Calculated properties

Al1 Au2 Ti1 in Fm$\bar{3}$m; DFT-PBEsol; mass density 12.01 g cm⁻³; density of states at the Fermi level 0.54 per eV per atom
O6 Sb1 Sr2 Y1 in Fm$\bar{3}$m; DFT-r2SCAN; mass density 5.58 g cm⁻³; decomposition energy ΔE$_d$ (compound minus competing phases) 48 meV/atom; E$_{coh}$ per atom 5.63 eV per atom
Cu1 La1 P2 Zn1 in P3m1; DFT-r2SCAN; mass density 5.66 g cm⁻³; decomposition energy ΔE$_d$ (compound minus competing phases) -34 meV/atom; E$_{coh}$ per atom 4.13 eV per atom
cesium lead bromide (CsPbBr$_3$) in Cmcm; r²SCAN+rVV10; mass density 5.17 g cm⁻³; decomposition energy ΔE$_d$ (compound minus competing phases) 10 meV/atom; E$_{coh}$ per atom 3.15 eV per atom [expt.: CsPbBr3 (orthorhombic, Pnma): density 4.87 g/cm³ (300 K)]
Sr2ScSbO6 in Fm-3m; DFT-r2SCAN; mass density 5.55 g cm⁻³; decomposition energy ΔE$_d$ (compound minus competing phases) 14 meV/atom; E$_{coh}$ per atom 5.67 eV per atom [expt.: Sr2ScSbO6 (tetragonal): density 5.49 g/cm³]
K1 Li1 Te1 in P4/nmm; DFT-r2SCAN; mass density 3.19 g cm⁻³; decomposition energy ΔE$_d$ (compound minus competing phases) -57 meV/atom; E$_{coh}$ per atom 2.83 eV per atom
Ca1 F6 Sn1 in Fm$\bar{3}$m; DFT-r2SCAN; mass density 3.03 g cm⁻³; decomposition energy ΔE$_d$ (compound minus competing phases) -88 meV/atom; E$_{coh}$ per atom 4.65 eV per atom
cesium hexafluorogermanate (Cs$_2$GeF$_6$) in Fm$\bar{3}$m; DFT-r2SCAN; mass density 4.15 g cm⁻³; decomposition energy ΔE$_d$ (compound minus competing phases) -65 meV/atom; E$_{coh}$ per atom 4.19 eV per atom [expt.: density 4.1 g/cm³ (298 K)]
Ni1 Si1 Ta4 in P4/mcc; DFT-r2SCAN; mass density 14.23 g cm⁻³; decomposition energy ΔE$_d$ (compound minus competing phases) 53 meV/atom; E$_{coh}$ per atom 7.30 eV per atom; density of states at the Fermi level 0.69 per eV per atom
Cs2 I6 Li1 Sc1 in Fm$\bar{3}$m; r²SCAN+rVV10; mass density 4.54 g cm⁻³; decomposition energy ΔE$_d$ (compound minus competing phases) 10 meV/atom; E$_{coh}$ per atom 3.20 eV per atom
LiZnP in P4/nmm; DFT-r2SCAN; mass density 3.57 g cm⁻³; decomposition energy ΔE$_d$ (compound minus competing phases) 98 meV/atom; E$_{coh}$ per atom 2.70 eV per atom
tantalum dihydride (TaH$_2$) in Fm$\bar{3}$m; DFT-r2SCAN; mass density 13.24 g cm⁻³; decomposition energy ΔE$_d$ (compound minus competing phases) 45 meV/atom; E$_{coh}$ per atom 4.32 eV per atom; density of states at the Fermi level 0.34 per eV per atom
potassium hexafluorocobaltate(III) (K$_3$CoF$_6$) in Fm$\bar{3}$m; DFT-r2SCAN; mass density 3.07 g cm⁻³; decomposition energy ΔE$_d$ (compound minus competing phases) 14 meV/atom; E$_{coh}$ per atom 4.00 eV per atom [expt.: density 3.11 g/cm³ (cubic)]
rubidium hexafluorostannate (Rb$_2$SnF$_6$) in P$\bar{3}$m1; DFT-r2SCAN; mass density 4.43 g cm⁻³; decomposition energy ΔE$_d$ (compound minus competing phases) -71 meV/atom; E$_{coh}$ per atom 4.11 eV per atom
antiperovskite La$_3$AlN; DFT-r2SCAN; mass density 5.73 g cm⁻³; decomposition energy ΔE$_d$ (compound minus competing phases) -65 meV/atom; E$_{coh}$ per atom 4.92 eV per atom; density of states at the Fermi level 0.46 per eV per atom
K1 Li1 Se1 in P4/nmm; DFT-r2SCAN; mass density 2.84 g cm⁻³; decomposition energy ΔE$_d$ (compound minus competing phases) -48 meV/atom; E$_{coh}$ per atom 3.06 eV per atom
L21 Ni$_2$ZrAl; DFT-PBEsol; mass density 7.05 g cm⁻³; density of states at the Fermi level 0.81 per eV per atom
NaAgCdS2 in P3m1; DFT-r2SCAN; mass density 4.68 g cm⁻³; decomposition energy ΔE$_d$ (compound minus competing phases) 26 meV/atom; E$_{coh}$ per atom 2.93 eV per atom
inverse perovskite La$_3$SnN; DFT-r2SCAN; mass density 6.83 g cm⁻³; decomposition energy ΔE$_d$ (compound minus competing phases) -39 meV/atom; E$_{coh}$ per atom 5.11 eV per atom; density of states at the Fermi level 0.63 per eV per atom
Ge1 Ni1 Ta4 in P4/mcc; DFT-r2SCAN; mass density 14.67 g cm⁻³; decomposition energy ΔE$_d$ (compound minus competing phases) 45 meV/atom; E$_{coh}$ per atom 7.05 eV per atom; density of states at the Fermi level 0.65 per eV per atom
I1 Sb1 Sr2 in R$\bar{3}$m; r²SCAN+rVV10; mass density 4.48 g cm⁻³; decomposition energy ΔE$_d$ (compound minus competing phases) 9 meV/atom; E$_{coh}$ per atom 3.61 eV per atom
antifluorite lithium telluride; DFT-r2SCAN; mass density 3.40 g cm⁻³; decomposition energy ΔE$_d$ (compound minus competing phases) -254 meV/atom; E$_{coh}$ per atom 3.00 eV per atom [expt.: density 3.39 g/cm³ (fluorite, X-ray), cohesive energy 2.97 eV per atom (heats of formation)]
Fe1 Ge1 Nb4 in P4/mcc; DFT-r2SCAN; mass density 8.37 g cm⁻³; decomposition energy ΔE$_d$ (compound minus competing phases) 92 meV/atom; E$_{coh}$ per atom 5.89 eV per atom; density of states at the Fermi level 0.80 per eV per atom
Na2SnF6 in P42/mnm; r²SCAN+rVV10; mass density 3.69 g cm⁻³; decomposition energy ΔE$_d$ (compound minus competing phases) -61 meV/atom; E$_{coh}$ per atom 4.20 eV per atom [expt.: Na2SnF6 (tetragonal): density 3.64 g/cm³]
Bi1 Br1 Sr2 in R$\bar{3}$m; r²SCAN+rVV10; mass density 5.21 g cm⁻³; E$_{coh}$ per atom 3.57 eV per atom
sodium hexafluoroantimonate (NaSbF$_6$) in Fm$\bar{3}$m; DFT-r2SCAN; mass density 2.99 g cm⁻³; decomposition energy ΔE$_d$ (compound minus competing phases) 7 meV/atom; E$_{coh}$ per atom 3.84 eV per atom
O3-NaScO$_2$; DFT-r2SCAN; mass density 3.57 g cm⁻³; decomposition energy ΔE$_d$ (compound minus competing phases) -195 meV/atom; E$_{coh}$ per atom 5.81 eV per atom
Cs2 I6 K1 Lu1 in Fm$\bar{3}$m; r²SCAN+rVV10; mass density 4.31 g cm⁻³; decomposition energy ΔE$_d$ (compound minus competing phases) 39 meV/atom; E$_{coh}$ per atom 3.24 eV per atom
L12 scandium trialuminide; DFT-r2SCAN; mass density 3.06 g cm⁻³; decomposition energy ΔE$_d$ (compound minus competing phases) -83 meV/atom; E$_{coh}$ per atom 4.18 eV per atom; density of states at the Fermi level 0.30 per eV per atom [expt.: density 3.032 g/cm³ (X-ray density)]
K1 Li1 S1 in P4/nmm; DFT-r2SCAN; mass density 2.01 g cm⁻³; decomposition energy ΔE$_d$ (compound minus competing phases) -41 meV/atom; E$_{coh}$ per atom 3.22 eV per atom
Li2SnF6 in P-31m; DFT-r2SCAN; mass density 4.28 g cm⁻³; decomposition energy ΔE$_d$ (compound minus competing phases) -69 meV/atom; E$_{coh}$ per atom 4.29 eV per atom
Ni3Sn-type La$_3$Al; DFT-r2SCAN; mass density 5.95 g cm⁻³; decomposition energy ΔE$_d$ (compound minus competing phases) -26 meV/atom; E$_{coh}$ per atom 4.11 eV per atom; density of states at the Fermi level 1.15 per eV per atom [expt.: density 5.971 g/cm³ (hexagonal, X-ray density)]